At the r²SCAN with semicore states level, a Zn atom (bonded to 4 O at 1.90 to 2.04 Å) in amorphous indium-zinc oxide (1:1 In:Zn) (melt-quench model no. 1, without defects) (remark: such values missed their lab check; a learned potential made the glass) shows a C_Q(⁶⁷Zn) of -25.0 MHz.